Simulation summary

Q: What does r2SCAN give for MoSiTi2 (space group F-43m)?
A: The G is 27 GPa and the Young's modulus is 78 GPa.